DFT results

4-cation-layer rutile (P42/mnm) TiO$_{2}$(110) slab in vacuum, bare slab, in-plane cell relaxed, areas from the unrelaxed cell by r2SCAN+rVV10 (remark: not checked against measurements; these methods wrongly put other TiO2 phases below rutile) => energy relative to bulk rutile (P42/mnm) 245.1 meV per cation
methyl-capped low-cristobalite SiO$_{2}$(101) with 2.4 trimethylsiloxyl groups and 2.4 OH per nm², etch step (*O)Si(CH3)3 + HBr(g) → (*O)SiBr(CH3)2 + CH4(g) (HBr replacing CH3), periodic surface cell, 1.63 nm² in area by transition-state theory on HSE06-D3(BJ)//r2SCAN+rVV10 (remark: r2SCAN+rVV10 missed its lab check on barriers) => log10 of the rate of passing over the activation barrier in s⁻¹ per available site, gas reactant at 1 Torr, 25 °C -16.3, log10 of the rate of passing over the activation barrier in s⁻¹ per available site, gas reactant at 1 Torr, 250 °C -8.3, log10 of the rate of passing over the activation barrier in s⁻¹ per available site, gas reactant at 1 Torr, 600 °C -3.9, base-10 logarithm of the forward rate constant in s⁻¹ at 25 °C, with the adsorbed state as the initial state -11.8, base-10 logarithm of the forward rate constant in s⁻¹ at 250 °C, with the adsorbed state as the initial state -1.3, base-10 logarithm of the forward rate constant in s⁻¹ at 600 °C, with the adsorbed state as the initial state 4.1
hcp Ru (P6$_{3}$/mmc, No. 194) by RPBE + Boltzmann transport with electron-phonon scattering (remark: the same calculation in r2SCAN missed its lab check on Hall coefficients for a constant mean free path) => weak-field ordinary Hall coefficient at 295 K with the magnetic field along the a axis 1.90 ×10⁻¹⁰ m³/C, ordinary weak-field Hall coefficient at 295 K with the field along the c axis (negative for electron-like carriers) 1.96 ×10⁻¹⁰ m³/C, orientationally averaged weak-field ordinary Hall coefficient at 295 K 1.92 ×10⁻¹⁰ m³/C, μ$_{Hall}$ (295 K, e-ph scattering only, from direction-averaged quantities) 28 cm² V⁻¹ s⁻¹
zincblende Ge$_{0.5}$Si$_{0.5}$ (F-43m, No. 216), substitutional Mn impurity at the Si site, ordered supercell, q = 0, 3 unpaired spins, defect density 1e20 cm⁻³ by PBEsol (partly with r2SCAN force constants) + T-matrix and Boltzmann transport (remark: the same calculation in r2SCAN missed its lab check; leaves out scattering by the defect's spin or reorientation; rough, as its electronic state depends on the k-points; the real, disordered material conducts heat much less well) => loss of lattice thermal conductivity (LTC) at 300 K 76 %, thermal resistivity increment ΔW (300 K) 30 m K/kW
Pt_4 cluster on the clean m-HfO$_{2}$(-111) surface, lowest-energy isomer identified, without surface reaction by PBEsol (remark: the same calculation in r2SCAN+rVV10 missed its lab check; rests on an intact structure that is metastable against reacting with the surface; a cluster changed between flat and heaped in this method) => E$_{b}$ = [n E$_{adatom}$/slab − E$_{cluster}$/slab − (n − 1) E$_{slab}$]/n 1.31 eV, detachment energy of one atom to an isolated adatom 1.93 eV
elementary step CH$_{3}$CH$_{2}$CH$_{3}$* + * → CH$_{3}$CH$_{2}$CH$_{2}$* + H* on Mo(111) by rev-vdW-DF2 (remark: not checked against measurements) => reaction energy relative to isolated adsorbed species, without coadsorbate interactions -0.34 eV
the gas-phase dissociative ionization e⁻ + SeCl(SH) → SeCl⁺ + SH + 2 e⁻ by r2SCAN-D4//ωB97X-D3(BJ) (remark: not checked against measurements) => thermochemical threshold at 0 K 11.65 eV
reduced-density amorphous InGaZnO$_{4}$ (ρ = 5.24 g cm⁻³), O atom (bonded to 2 In and 1 Ga at 1.85 to 2.15 Å), quenched, defect-free, sample ID 5 by HSE06 on r2SCAN geometries (remark: such values missed their lab check; a learned potential made the glass) => ¹⁷O quadrupole coupling constant (C_Q) 3.60 MHz
a free-standing (101) film of 8 cation layers cut from polar orthorhombic (Pca21) ZrO2, polar axis c, at -1.5% biaxial strain, bare, faces named by its polarization as cut by HSE06 on r2SCAN+rVV10 geometries (remark: not checked against measurements) => energy of the equally strained parent crystal relative to the unstrained bulk monoclinic (P21/c) phase 78.8 meV per cation
hexagonal GaN, antisite Ga on the N sublattice, overall spin moment 2 μB when the defect charge is +2, 3 μB when it is +1 by HISS (remark: such values missed their lab check) => emission linewidth at 0 K for electron capture by the +2 charge state 0.43 eV, FWHM at 0 K of the luminescence from hole capture by a centre of charge +1 0.38 eV
reaction Rh(acac)(cod)(g) + 1/18 (CH3)3CNH2(g) → Rh(s) + 25/18 CH3CCH(g) + CH2CO(g) + 3 C2H4(g) + 1/18 HCN(g) + CO(g), acac: acetylacetonate, cod: 1,5-cyclooctadiene by RPBE//rev-vdW-DF2 (remark: this method missed its lab check, putting depositions too far uphill) => E$_{elec}$(products) − E$_{elec}$(reactants) 5.17 eV, Gibbs reaction energy at 200 °C, all gases at 1 bar each 0.00 eV, Gibbs reaction energy at 300 °C, all gases at 1 bar each -0.96 eV, Gibbs reaction energy at 400 °C, all gases at 1 bar each -1.91 eV
SO$_{2}$ adsorbed on Ir(111)-(2×2)-O with 0.25 ML O in fcc hollows, not dissociated, surface concentration 0.98E14 cm-2 by rev-vdW-DF2 (remark: not checked against measurements; a bond of the surface opens) => energy of adsorption, negative when adsorption is favorable -1.50 eV